{"compound": "SiC", "space_group": "F-43m", "system": "As_Si at the Si core of the Lomer edge dislocation, Burgers vector 1/2⟨110⟩, line along ⟨110⟩, glide plane (001), core structure: 5/7 ring, one defect per 12.3 Å of line", "method": "r2SCAN meta-GGA", "remark": "this method missed its lab check in Si; the crystal between the cell's cores is strongly sheared", "dislocation binding energy of the defect with charge +1, positive if attractive [eV]": 0.78}
{"compound": "Si", "space_group": "Fd-3m", "system": "Ar interstitial at the Lomer dislocation, Burgers vector 1/2⟨110⟩, line along ⟨110⟩, glide plane (001), core structure: 5/7 ring, one defect per 15.4 Å of line", "method": "HSE06 on r2SCAN geometries", "remark": "the same calculation in r2SCAN missed its lab check; the crystal between the cell's cores is strongly sheared", "defect–dislocation interaction energy, attraction counted as positive, Fermi energy 0.23 eV above the valence band edge [eV]": 3.71, "defect–dislocation interaction energy, attraction counted as positive, Fermi energy 0.93 eV above the valence band edge [eV]": 3.77}
{"compound": "InP", "space_group": "F-43m", "system": "Si_In at the P core of the perfect 60° dislocation, Burgers vector 1/2⟨110⟩, line along ⟨110⟩, glide plane (111), core structure: glide set, with a 5/7 ring and a single period, one defect per 16.7 Å of line", "method": "r2SCAN meta-GGA", "remark": "this method missed its lab check in Si; includes the potential of a charged line, which depends on the cell", "defect–dislocation interaction energy, attraction counted as positive, Fermi energy 0.53 eV above the valence band edge [eV]": 0.80, "defect–dislocation interaction energy, attraction counted as positive, Fermi energy 0.89 eV above the valence band edge [eV]": 0.80}
{"compound": "GaAs", "space_group": "F-43m", "system": "Cu_Ga at the As core of the perfect 60° dislocation, Burgers vector 1/2⟨110⟩, line along ⟨110⟩, glide plane (111), core structure: glide set, with a 5/7 ring and a single period, one defect per 16.0 Å of line", "method": "HSE06 on r2SCAN geometries", "remark": "the same calculation in r2SCAN missed its lab check in Si", "dislocation binding energy with the Fermi level at the middle of the band gap, positive if attractive, defect charge -2 in the bulk and 0 at the dislocation core [eV]": 0.82, "dislocation binding energy of the defect with charge 0, positive if attractive [eV]": 1.58, "dislocation binding energy of the defect with charge -2, positive if attractive [eV]": 0.42}